First-principles data

Cd4CoI10 in I-4 (substrate: InSb(001)) was studied in r2SCAN+U, where its epitaxial strain on InSb(001) (best simple match) equals 8.8 %, its in-plane strain for the best match to the InSb(001) substrate without symmetry breaking equals 8.8 %, its in-plane strain for the best simple symmetry-conserving match to (001)-oriented InSb equals 8.8 % and its minimum coincidence cell area A_min on InSb(001) for misfit up to 2% equals 107 Å².